PBE run on ordered Ta0.25Nb0.75N (space group P-6m2) finished: a-axis length = 2.957 Å, c-axis lattice parameter = 11.54 Å
HSEsol run on 15R-ZnS (space group R3m), Se substituting for S (site 4 of 5), 1 in 20 finished: calculated maximum bandgap in the neighbourhood of the Fermi energy = 3.163 eV, calculated HOMO-LUMO gap = 3.163 eV [expt.: undoped ZnS (phase not stated): band gap 3.6 eV (300 K)]
r²SCAN run on ilmenite-type ZnGeO3(11-20) slab (space group R-3), 5.0 Å film (remark: doubtful: it includes the strain energy of another functional's geometry) finished: surface energy γ = 1.26 J/m^2
PBEsol run on orthorhombic PtSi, tin dopant on a silicon site, 1 in 16 finished: energy of substitution = 0.86 eV
PBE run on delta′-LiAl3 (space group Pm-3m), (111) surface, 16.3 Å film finished: electron work function = 3.88 eV
PBE run on GaSe (space group P6_3/mmc) (remark: doubtful) finished: ⟨v_F⟩ = 6.758 10⁵ m/s
r²SCAN run on InGaS2 (space group Pmn21), (100) surface, 5.7 Å film finished: surface energy γ = 0.68 J/m^2
PBE run on ZrTi3O8 (space group Cmmm), (010) surface, 10.0 Å film finished: surface energy γ = 0.72 J/m^2
PBE+D3(BJ) run on NbWS2Se2 (space group Cm), sheet, 1 layer finished: mean NN distance = 2.463 Å, thickness excluding van der Waals radii = 3.267 Å, a-axis length = 3.306 Å, length of lattice vector b = 5.737 Å
MACE-MPA-0 (machine-learned potential) run on ordered MoS0.5Se1.5 (space group P3m1), neutral sulfur on the molybdenum site (next to 3 S and 3 Se), under -1% of biaxial strain in the (0001) plane, 24-atom cell, from the pure elements (remark: doubtful: it includes the strain energy of another functional's geometry) finished: E_form = 5.64 eV
PET-OMat-S (machine-learned potential) run on TiMoCo (space group Ima2), platinum dopant on a cobalt site, 1 in 8 finished: energy of substitution = -0.45 eV
WC run on ZnAl2O4 spinel (space group Fd-3m), neutral lithium interstitial, 28-atom cell, from the pure elements (remark: doubtful: it includes the strain energy of another functional's geometry) finished: E_form = 3.21 eV
r²SCAN run on Sc2O3(0001) slab (space group R-3c), 9.6 Å film finished: surface energy γ = 1.48 J/m^2
PBE+D3(BJ) run on WMo3S5Se3 (space group Pm) finished: formation energy from the elements = -0.87 eV/atom
RPBE run on BeCdHg2Zn4Se4Te4 (space group Fmm2) (remark: doubtful: it includes the strain energy of another functional's geometry) finished: formation energy referenced to the Pmm2 phases of CdHgZn2Se2Te2 and BeHgZn2Se2Te2 = 4.859 meV per atom
PBE run on ordered Mg0.5Zn0.5O (space group Pmn2_1) finished: a-axis length = 3.299 Å, length of lattice vector b = 5.669 Å, c-axis lattice parameter = 5.238 Å, density = 4.124 g cm⁻³, mean NN distance = 1.989 Å, closest atom–atom distance = 1.985 Å